## tetragonal Au2BrI (space group P-42_1m), at 0.5 GPa
rVV10 results
minimum optical phonon frequency ω_min at the Γ point (imaginary modes negative): 22.10 cm⁻¹

## trigonal Ga5AlP6 (space group P3m1)
r2SCAN+D4 results
calculated E_g (direct): 1.861 eV

## tetragonal Sc3AgIn2 (space group P4/mmm)
r²SCAN results
mean density of states in a window of roughly ±0.2 eV centred on E_F: 0.749 states/eV per atom
direction-averaged ω_p: 3.165 eV
bare in-plane plasma frequency ω_p,ab: 3.183 eV
c-axis unscreened plasma energy: 3.131 eV
(ρλ)_avg over directions: 18.23 10⁻¹⁶ Ω m²
product of resistivity and electron mean free path in the ab plane: 18.54 10⁻¹⁶ Ω m²

## orthorhombic RbKAu2S2 (space group Amm2)
LDA results
cell volume per atom: 26.0 Å3/atom

## monoclinic MoPt2Ni2 (space group C2/m)
mBEEF results
mean density of states in a window of roughly ±0.2 eV centred on E_F: 0.759 states/eV per atom

## rhombohedral aluminum monoxycarbide (Al2CO) (space group R-3m)
GGA-PBEsol results
bulk modulus K: 195 GPa

## monoclinic SbSO3F (space group P2_1/m)
GGA-PBEsol results
D_calc: 3.590 g/cm3
mean nearest-neighbour distance: 1.688 Å
b-axis lattice constant: 6.810 Å
c-axis length: 6.422 Å
mean separation ⟨d⟩ between antimony and its 7 closest neighbors: 2.396 Å

## cubic cesium calcium bromide, +0.5% uniaxial strain along [001]
PBE0 results
calculated E_g (direct): 6.678 eV

## PbCdSSe (space group P63mc), on the lattice of HgCdSSe
PET-OMat-S (machine-learned potential) results
minimum optical phonon frequency ω_min at the Γ point (imaginary modes negative): -27.59 cm⁻¹

## rhombohedral SnB (space group R3m)
GGA-PBEsol results
cell volume per atom: 16.1 Å3/atom

## tetragonal Sc2RuAg2 (space group I4/mmm)
r²SCAN results
minimum optical phonon frequency ω_min at the Γ point (imaginary modes negative): 107.0 cm⁻¹

## monoclinic NSe (space group C2/c), at 2 GPa
HSE06+D3(BJ) results
calculated electronic band gap: 2.73 eV

## orthorhombic Mg2CdZnO4 (space group Pmmm)
rVV10 results
cell volume per atom: 11.0 Å3/atom

## orthorhombic Rh3AsP (space group I2_12_12_1)
vdW-DF-cx results
remark: doubtful: it includes the strain energy of another functional's geometry
formation energy from the elements: -0.49 eV atom⁻¹

## orthorhombic NbRu2 (space group Immm)
RPA@PBEsol results
remark: doubtful: it includes the strain energy of another functional's geometry
formation energy from the elements: 0.01 eV atom⁻¹

## rhombohedral Cd4MgTe5 (space group R3m)
rVV10 results
hole effective mass m_h* harmonically averaged over directions: 0.162 mₑ

## ThSi2-type yttrium disilicide (space group I4_1/amd)
GGA-PBEsol results
minimum optical phonon frequency ω_min at the Γ point (imaginary modes negative): 104.5 cm⁻¹

## Heusler HfPd2Sn (space group Fm-3m)
PET-OMat-S (machine-learned potential) results
minimum optical phonon frequency ω_min at the Γ point (imaginary modes negative): 80.10 cm⁻¹

## trigonal HfW2SiC4 (space group P3m1)
GGA-PBEsol results
bulk modulus K: 215 GPa

## cubic HfAuGa (space group F-43m)
PET-OMat-S (machine-learned potential) results
cell volume per atom: 20.5 Å3/atom

## cubic YOH (space group F-43m)
SG4 results
Γ-point frequency of the computational cell's topmost phonon branch: 1078 cm⁻¹

## rhombohedral InAgSeTe (space group R-3m)
HSE06 results
cell volume per atom: 27.7 Å3/atom

## tetragonal Na2PbGeTe4 (space group I-42m)
r²SCAN results
D_calc: 5.507 g/cm3
mean nearest-neighbour distance: 2.855 Å
lattice parameter a: 8.039 Å
c-axis length: 7.804 Å
average distance from Te to the nearest atom: 2.608 Å

## cubic YAgCuIn (space group F-43m), on the lattice of ScAgCuIn
LDA results
calculated electronic band gap: 0.00 eV